{"formula": "α-cristobalite SiO2(101) with 4.9 single silanols per nm²", "case": "(cyclopentadienyl)tris(dimethylamido)hafnium adsorbed, 1.63 nm² cell", "xc": "transition-state theory on HSE06-D3(BJ)//r²SCAN+rVV10", "remark": "not checked against measurements", "Ea(molecular desorption, 250 °C) in the Arrhenius rate law [eV]": 1.08, "common logarithm of k_des in s⁻¹ for the molecularly adsorbed species leaving intact at 150 °C": 6.8, "common logarithm of k_des in s⁻¹ for the molecularly adsorbed species leaving intact at 250 °C": 9.3, "common logarithm of k_des in s⁻¹ for the molecularly adsorbed species leaving intact at 350 °C": 10.9, "common logarithm of k_des in s⁻¹ for the molecularly adsorbed species leaving intact at 450 °C": 12.1}
{"formula": "OH-terminated a-WO3 (4.1 OH/nm²) as a model for tungsten native oxide", "case": "reaction O-H* + HfCl4 → O-HfCl3* + HCl at a full inhibitor layer of trimethoxy(propyl)silane (bound by Si(nPr)(OMe)3 + H* → SiC5H13O2* + CH4O; 2.0 per nm²), supercell area of 1.46 nm²", "xc": "HSE06-D3(BJ)//r²SCAN+rVV10", "remark": "not checked against measurements; a higher saddle may lie on the way; an unconfirmed saddle; one patch of a glass that a learned potential made", "ΔETS (vs. separated reactants) [eV]": 0.19, "barrier height measured from the adsorbed state [eV]": 1.17, "transition-state destabilization by the inhibitor (positive if raised), inhibited minus uninhibited surface at their respective best sites [eV]": 1.05}
{"formula": "clean TiN(100)", "case": "reaction Ru(EtCp)2 → C14H17Ru* + H* (by C-H scission, on the surface's metal atoms; Ru(EtCp)2 = bis(ethylcyclopentadienyl)ruthenium) at a full inhibitor layer of 2,2,6,6-tetramethyl-3,5-heptanedione (enol) (bound by Hthd → C11H19O2* + ½ H2; 1.7 per nm²), less one molecule per cell,, supercell area of 1.78 nm²", "xc": "optB88-vdW//r²SCAN+rVV10", "remark": "not checked against measurements; other bonds change too", "ΔE_rxn (separated reactants → adsorbed products) [eV]": -0.33}
{"formula": "a-Si3N4 surface bearing 4.3 NH2 groups and 4.3 NH groups per nm²", "case": "reaction [C2H4S2]H* + Ru(EtCp)2 → [C2H4S2]Ru(EtCp)* + EtCpH (Ru(EtCp)2 = bis(ethylcyclopentadienyl)ruthenium) at a full inhibitor layer of 1,2-ethanedithiol (bound by ethanedithiol + NH2* → C2H5S2* + NH3; 3.4 per nm²), supercell area 1.16 nm², p_gas = 10 Pa", "xc": "transition-state theory on rev-vdW-DF2//r²SCAN+rVV10", "remark": "not checked against measurements; crowded by its periodic images; its edge-sharing tetrahedra may be unusually reactive; one patch of a glass that a learned potential made; the reference layer relaxed to a lower form; the slab has a lower form; with estimated vibrations", "log10(r_net / s⁻¹) per site at 150 °C, competing reactions neglected": -11.7, "log10(r_net / s⁻¹) per site at 250 °C, competing reactions neglected": -9.6, "log10(r_net / s⁻¹) per site at 350 °C, competing reactions neglected": -8.1}
{"formula": "pristine Ru(0001)", "case": "reaction Ru(tmm)(CO)3 → C7H5O3Ru* + H* (by C-H scission; Ru(tmm)(CO)3 = tricarbonyl(trimethylenemethane)ruthenium) at a full inhibitor layer of octylphosphonic acid (bound by OctPO3H2 → PC8H18O3* + ½ H2; 5.7 per nm²), supercell area 1.57 nm², p_gas = 10 Pa", "xc": "transition-state theory on r²SCAN+rVV10", "remark": "not checked against measurements; an inhibitor lifts off the surface, over an unknown barrier; from a constrained structure, not a true saddle; includes a rearrangement of the surface; the final products' energy is unknown; the inhibitors move aside, over an unknown barrier; with estimated vibrations", "log10(r_net / s⁻¹) per site at 150 °C, competing reactions neglected": -97.5, "log10(r_net / s⁻¹) per site at 250 °C, competing reactions neglected": -79.1, "log10(r_net / s⁻¹) per site at 350 °C, competing reactions neglected": -66.6}
{"formula": "pristine W(110)", "case": "reaction C6H5* + H2O → C6H6 + OH* at a full inhibitor layer of C6H6 (bound by C6H6 → C6H5* + ½ H2; 2.7 per nm²), supercell area of 1.48 nm²", "xc": "RPBE//r²SCAN+rVV10", "remark": "r2SCAN+rVV10 missed its lab check on layers' densities and losses; includes a rearrangement of the surface", "barrier height measured from the adsorbed state [eV]": 0.14}
{"formula": "Si(100)-(2×1), with one NH2 and one H on each dimer, and every NH2 on the same side of the row", "case": "reaction Si-H* + MoCl5 → Si-Cl* + MoHCl4 at a full inhibitor layer of butanethiol (bound by BuSH + NH2* → C4H9S* + NH3; 3.4 per nm²), 1.18 nm² cell, gas at 10 Pa", "xc": "transition-state theory on r²SCAN+rVV10", "remark": "not checked against measurements; with estimated vibrations", "Ea for desorption of the gaseous product (Arrhenius, 400 °C) [eV]": 0.90, "log10 of the prefactor of desorption of the gaseous product in s⁻¹ at 400 °C": 19.4, "log10 of the first-order rate constant for desorption of the gaseous product in s⁻¹ at 400 °C": 12.7}
{"formula": "amorphous HfO2 at an OH density of 6.7 per nm² with adsorbed Mo(cht)(CO)2*, formed by loss of CO from Mo(cht)(CO)3", "case": "reaction Mo(cht)(CO)2* + H2 → MoH(CO)2(cht·H)*, supercell area of 1.19 nm²", "xc": "optB88-vdW//r²SCAN+rVV10", "remark": "not checked against measurements; a barrierless path may exist; a lower path may exist; one patch of a glass that a learned potential made; the precursor's own reaction is doubtful; the reference surface relaxed to a lower form; the saddle may be that of another motion; the surface rearranged as it relaxed", "barrier height measured from the adsorbed state [eV]": 1.58, "ΔETS (vs. separated reactants) [eV]": 1.45}
{"formula": "pristine Cu(100)", "case": "reaction MoCl5 → MoCl4* + Cl* at a full inhibitor layer of butanethiol (bound by BuSH → C4H9S* + ½ H2; 5.9 per nm²), supercell area of 1.01 nm²", "xc": "rev-vdW-DF2//r²SCAN+rVV10", "remark": "not checked against measurements; an unconfirmed saddle; the adsorbed precursor is ionized, so this holds only at about one per cell", "barrier height measured from the adsorbed state [eV]": 2.23}
{"formula": "Si0.5Ge0.5(100)-(2×1), with one H on each dimer atom", "case": "reaction Ge-H* + PH2(tBu) → Ge-PH2* + isobutane (PH2(tBu) = (tert-butyl)phosphine), 1.22 nm² cell", "xc": "r²SCAN+rVV10", "remark": "this method missed its lab check on barriers; a lower path may exist; a structure isn't fully relaxed; one random arrangement of the alloy", "barrier height measured from the adsorbed state [eV]": 2.93, "ΔETS (vs. separated reactants) [eV]": 2.58}
{"formula": "OH-terminated amorphous Al2O3 (7.2 OH nm⁻²)", "case": "reaction O-H* + GaCl3 → O-GaCl2* + HCl at a full inhibitor layer of aniline (bound by aniline + OH* → C6H6N* + H2O; 4.5 per nm²), less one molecule per cell,, supercell area 1.11 nm², p_gas = 10 Pa", "xc": "transition-state theory on HSE06-D3(BJ)//r²SCAN+rVV10", "remark": "not checked against measurements; one patch of a glass that a learned potential made; the slab has a lower form; with estimated vibrations", "log10(r_net / s⁻¹) per site at 150 °C, competing reactions neglected": 3.3, "log10(r_net / s⁻¹) per site at 250 °C, competing reactions neglected": 3.1, "log10(r_net / s⁻¹) per site at 350 °C, competing reactions neglected": 2.4}
{"formula": "pristine Pt(111)", "case": "HfCl4 adsorbed on a full inhibitor layer of butanal (bound by butanal → C4H7O* + ½ H2; 5.4 per nm²), less one molecule per cell,, supercell area of 1.67 nm²", "xc": "r²SCAN+rVV10", "remark": "not checked against measurements; the reference layer relaxed to a lower form", "molecular adsorption energy, E(surface + molecule) − E(surface) − E(molecule) [eV]": -1.40}
{"formula": "amorphous MoO3 with 4.1 OH per nm² (a model of molybdenum's native oxide), carrying the product of O-H* + Ru(tmm)(CO)3 → O-Ru(CO)3(tmm·H)*", "case": "reaction Ru(CO)3(tmm·H)* + H2 → Ru(CO)2(tmm·H)(H2)* + CO, supercell area of 1.46 nm²", "xc": "optB88-vdW//r²SCAN+rVV10", "remark": "not checked against measurements; one patch of a glass that a learned potential made; the ligand could probably leave far faster unaided", "barrier height measured from the adsorbed state [eV]": 1.49, "ΔETS (vs. separated reactants) [eV]": 1.27}
{"formula": "bare C54-TiSi2(001)", "case": "reaction [C2H5O]* + Hf(NMe2)4 → NMe2* + [C2H5O]Hf(NMe2)3 (Hf(NMe2)4 = tetrakis(dimethylamido)hafnium) at a full inhibitor layer of ethanol (bound by EtOH → C2H5O* + H*; 5.1 per nm²), less one molecule per cell,, 1.57 nm² cell, gas at 10 Pa", "xc": "transition-state theory on optB88-vdW//r²SCAN+rVV10", "remark": "not checked against measurements; a lower path may exist; from a constrained structure, not a true saddle; other bonds change too; the slab has a lower form; with estimated vibrations", "log10(r_net / s⁻¹) per site at 150 °C, competing reactions neglected": -15.1, "log10(r_net / s⁻¹) per site at 250 °C, competing reactions neglected": -13.6, "log10(r_net / s⁻¹) per site at 350 °C, competing reactions neglected": -12.5}
{"formula": "pristine Mo(110)", "case": "MoO2Cl2 adsorbed on a full inhibitor layer of hexanethiol (bound by HexSH → C6H13S* + ½ H2; 5.9 per nm²), less one molecule per cell,, supercell area 1.54 nm², p_gas = 10 Pa", "xc": "transition-state theory on r²SCAN+rVV10", "remark": "not checked against measurements; it binds more strongly between the inhibitors; the adsorbed precursor is ionized, so this holds only at about one per cell; the reference layer relaxed to a lower form; with estimated vibrations", "base-10 logarithm of the equilibrium fractional coverage of the intact adsorbate at 400 °C, without reactions": -6.6}
{"formula": "bare cubic TaN(100), distorted", "case": "MoCl5 adsorbed on a full inhibitor layer of 3-hexyne (bound by hexyne → C6H9* + ½ H2; 3.2 per nm²), supercell area 1.54 nm², p_gas = 10 Pa", "xc": "transition-state theory on optB88-vdW//r²SCAN+rVV10", "remark": "not checked against measurements; each molecule is taken to wait as the bound ion; its electronic state is in doubt; the adsorbed precursor is ionized, so this holds only at about one per cell; the ideal slab's distortion is peculiar to this cell; with estimated vibrations", "base-10 logarithm of the equilibrium fractional coverage of the intact adsorbate at 400 °C, without reactions": -1.1}